formula; case; functional; remark; Bader charge of the attacked Ga [e]; Bader charge of the leaving O [e]
Ga₂O₃ with an amorphous structure; reaction Ga-O + HCl → Ga-Cl + H-O of one molecule with one Ga-O bond, single 1.84 Å bond chosen for a low TS, attacked Ga in GaO_4 coordination, leaving O in OGa_3 coordination with angles of 94° and 118° to the bond, before the molecule comes; r2SCAN+rVV10; a learned potential made the glass; 1.92; -1.25